DFT results

CaGeSe2 (P21/m)
functional: r2SCAN+rVV10
mean electron mass: 0.36 electron masses

In3SCl7 (P3m1)
functional: r2SCAN+rVV10
mean electron mass: 0.43 electron masses

Rb2Hg2IrO6 (P-1)
functional: r2SCAN
mean electron mass: 6.10 electron masses

CaMn3Sn4O12 (Im-3)
functional: r2SCAN+U
mean electron mass: 0.30 electron masses